Simulation summary

r2SCAN+rVV10 predicts that Eu4Bi3 [I-43d] has a logarithmic volume derivative of the magnetic moment of 0.03 and a bulk modulus (K) of 40.1 GPa. r2SCAN+rVV10 predicts that AsTeS3 [P21/c] has a m_e*[010] of 0.24 m_e, a m_e* at 6° from a of 0.29 m_e and an electron effective mass at 6° from the normal to the ab plane of 3.0 m_e. r2SCAN+U gives Na3Ba2NpO6 [C2/m] a Np-projected spin moment magnitude from a calculation with spin-orbit coupling of 1.71 μ_B and a total spin magnetic moment with spin-orbit coupling of 1.87 μB per formula unit. DFT (r2SCAN) predicts that Eu2NiRhIn4 [Amm2] has an enthalpy of formation of -0.6 eV atom⁻¹. DFT (r2SCAN) gives La2RhPd3In2 [P3m1] a Rh–In nearest-neighbor distance of 2.74 angstrom, a Pd–In nearest-neighbor distance of 2.76 angstrom, a La–Rh nearest-neighbor distance of 2.98 angstrom and a La–Pd nearest-neighbor distance of 3.05 angstrom. DFT (r2SCAN) predicts that NiPt3 [P4/mmm] has a Ni–Pt nearest-neighbor distance of 2.60 angstrom and a nearest-neighbour spacing d(Pt–Pt) of 2.74 angstrom. r2SCAN+U predicts that BiCu2O2(PO4) [Pnma] has a largest sphere-integrated spin magnetic moment of 0.70 μ_B and a stabilization energy of the best altermagnetic state over the best competing magnetic state of -5.0 meV per magnetic atom. DFT (r2SCAN) gives V2W3 [P-1] a D(E_F) with spin-orbit interaction of 0.57 per eV per atom and a cohesive energy with SOC of 6.49 eV atom⁻¹. r2SCAN+rVV10 shifted to the HSE06 gap predicts that TlCu2AsCl6 [R-3] has a RI (long-wavelength limit) of 2.18, an optical dielectric constant of 4.74, a real refractive index (589 nm) of 2.34, a static electronic birefringence of 0.201, a 589 nm birefringence of 0.275 and an Abbe's number of 8.2. r2SCAN+rVV10 gives C16H36N4NiO4P2S4 [P-1] a V/N of 10 Å³ per atom. DFT (r2SCAN) predicts that V4Ir5Zn [P4/mmm] has a V/N of 14 Å³ per atom. DFT (r2SCAN) predicts that ZrPt6Cd [P4/mmm] has a Zr 4d orbital occupancy per atom of 2.9, a normalized first moment of the occupied Zr 4d projected density of states about E_F of -3.55 eV, a Pt 5d orbital occupancy per atom of 9.0, a normalized first moment of the occupied Pt 5d projected density of states about E_F of -3.23 eV, a Cd 4d orbital occupancy per atom of 10 and a normalized first moment of the occupied Cd 4d projected density of states about E_F of -8.75 eV. r2SCAN+rVV10 gives RbBaNpS4 [I4mm] a conduction-band effective mass of 6.40 m_e. DFT (r2SCAN) predicts that ordered YAs0.5P0.5 [P4/mmm] has an interband ε_2 at 3 eV of 9.1 and an interband ε_2 at 5 eV of 9.0. r2SCAN+rVV10 gives Cs2TlCd2Br7 [I4/mmm] a m_n* parallel to the (001) plane of 0.28 m_e and an electron mass parallel to the c-axis of 1.8 m_e. DFT (r2SCAN) gives SrIrIn3Ga [Pmma] a Ga 4s orbital occupancy per atom of 1.2, a normalized first moment of the occupied Ga 4s projected density of states about E_F of -6.09 eV, a Ga 4p orbital occupancy per atom of 2.2 and a normalized first moment of the occupied Ga 4p projected density of states about E_F of -3.14 eV. DFT (r2SCAN) predicts that Sr2MgAu [Amm2] has a 400–700 nm absorption cross section per volume of a sphere in water in the small-particle limit of 52 μm²/μm³ and a 700–1350 nm absorption cross section per volume of a sphere in water in the small-particle limit of 5.0 μm²/μm³. DFT (r2SCAN) gives ordered Hf0.75Zr0.25O2 [P-1] a bulk modulus (K) of 190 GPa. r2SCAN+rVV10 predicts that EuAuSb [P63/mmc] has a Eu-projected spin moment magnitude from a calculation with spin-orbit coupling of 6.84 μ_B and a total spin magnetic moment with spin-orbit coupling of 6.96 μB per formula unit. DFT (r2SCAN) predicts that TlEr2Cu3S5 [Cmcm] has a conduction-band effective mass of 1.10 m_e. DFT (r2SCAN) predicts that NaVTcS3 [P-1] has a largest sphere-integrated spin magnetic moment of 1.69 μ_B. r2SCAN shifted to the HSE06 gap+SOC gives Rb3BiPa2O9 [P-3m1] a RI (long-wavelength limit) of 2.10, an optical dielectric constant of 4.40, a real refractive index (589 nm) of 2.20, a static electronic birefringence of 0.007, a 589 nm birefringence of 0.010 and an Abbe's number of 12. r2SCAN+U+rVV10 predicts that TlCrVCl6 [P-31c] has a m_n* parallel to the (001) plane of 5.6 m_e and an electron mass parallel to the c-axis of 3.5 m_e. r2SCAN+U+rVV10 gives CuPd2F6 [C2/c] an average Bader charge of Cu of 1.29 e, an average Bader charge of Pd of 1.18 e and an average Bader charge of F of -0.61 e. DFT (r2SCAN) gives SrMgAl [Imma] a C11 of 72.1 GPa, a C12 of 13.1 GPa, a C13 of 22.6 GPa, a C22 of 77.6 GPa, a C23 of 22.5 GPa and a C33 of 69.0 GPa. r2SCAN+rVV10 predicts that Rb2Ag2VTe4 [C222] has a μ_V of 1.39 μ_B and a μ_Te of -0.06 μ_B. DFT (r2SCAN) predicts that Nb3SeS3 [P63/m] has a V/N of 21 Å³ per atom. DFT (r2SCAN) predicts that SrLa3MgAlO8 [Amm2] has an electron DOS effective mass of 0.62 m_e, an effective DOS N_c (T = 300 K) of 1.2e+19 per cm³, an energy separation to the next conduction band of 1.51 eV, an effective mass (holes) of 2.0 m_e, a valence-band density-of-states effective mass of 6.1 m_e and a valence-band effective DOS at room temperature of 3.7e+20 per cm³. DFT (r2SCAN) predicts that Zr5SnP2 [I4/mcm] has an elastic shear modulus of 78.1 GPa, a Young's modulus of elasticity of 195 GPa, a Poisson's ratio (μ) of 0.25, a volumetric mass density of 6.71 g/cc, a bulk modulus (K) of 130 GPa and a universal elastic anisotropy (A_U) of 0.04. r2SCAN+rVV10 gives SbF3 [P4/nmm] an electron DOS effective mass of 3.5 m_e, an effective DOS N_c (T = 300 K) of 1.6e+20 per cm³, an energy separation to the next conduction band of 0.00 eV, an effective mass (holes) of 0.56 m_e, a valence-band density-of-states effective mass of 0.65 m_e and a valence-band effective DOS at room temperature of 1.3e+19 per cm³. DFT (r2SCAN) gives Y2MnRu3 [P63/mmc] a total magnetic moment per atom of 0.4 Bohr magnetons per atom. DFT (r2SCAN) gives CrFe2Pt [P4/mmm] a product of resistivity and electron mean free path along the least favourable axis of 18.0 ×10⁻¹⁶ Ω m² and a current spin polarisation P of -44 %.